First-principles data

| Crystal | Space group | Functional | Result |
|---|---|---|---|
| Co₄CuTi₅ | P4/mmm | EAM (force field) | GH 30.56 GPa; E_Hill 84.80 GPa; elastic constant C11 132.6 GPa; elastic constant C12 120.8 GPa; elastic constant C13 123.9 GPa; elastic constant C33 127.5 GPa |
| CoFe₂Mn₃ | Pm | PET-OMat-S (machine-learned potential) | GH 60.68 GPa; E_Hill 153.2 GPa; Poisson's ratio (Hill) 0.262; polycrystalline longitudinal sound velocity 4.749 km s⁻¹; polycrystalline transverse sound velocity 2.696 km s⁻¹; Debye temperature derived from elastic moduli 399.8 K |
| Al₂PtRu | P4/mmm | PET-OMat-S (machine-learned potential) | GH 105.2 GPa; E_Hill 267.1 GPa; elastic constant C11 326.8 GPa; elastic constant C12 122.9 GPa; elastic constant C13 134.6 GPa; elastic constant C33 302.8 GPa |
| LaTe₂Tl | R3̄m | MACE-MPA-0 (machine-learned potential) | GH 15.39 GPa; E_Hill 39.27 GPa; elastic constant C11 54.44 GPa; elastic constant C12 17.24 GPa; elastic constant C13 19.47 GPa; elastic constant C33 43.17 GPa |
| Hf₂O₈SiSn | Cmm2 | MACE-MPA-0 (machine-learned potential) | GH 106.3 GPa; E_Hill 271.8 GPa; Poisson's ratio (Hill) 0.279; polycrystalline longitudinal sound velocity 6.713 km s⁻¹; polycrystalline transverse sound velocity 3.718 km s⁻¹; Debye temperature derived from elastic moduli 548.4 K |
| BaCuInS₃ | Cmcm | PET-OMAD-S (machine-learned potential) | GH 24.28 GPa; E_Hill 63.67 GPa; Poisson's ratio (Hill) 0.311; polycrystalline longitudinal sound velocity 4.082 km s⁻¹; polycrystalline transverse sound velocity 2.138 km s⁻¹; Debye temperature derived from elastic moduli 256.2 K |
| Ta₅W₂ | C2/m | EAM (force field) | GH 86.57 GPa; E_Hill 229.4 GPa; Poisson's ratio (Hill) 0.325; polycrystalline longitudinal sound velocity 4.374 km s⁻¹; polycrystalline transverse sound velocity 2.228 km s⁻¹; Debye temperature derived from elastic moduli 287.4 K |
| Se₆Sn₇Te | C2/m | PET-OMat-S (machine-learned potential) | GH 21.38 GPa; E_Hill 55.06 GPa; Poisson's ratio (Hill) 0.287; polycrystalline longitudinal sound velocity 3.466 km s⁻¹; polycrystalline transverse sound velocity 1.893 km s⁻¹; Debye temperature derived from elastic moduli 205.8 K |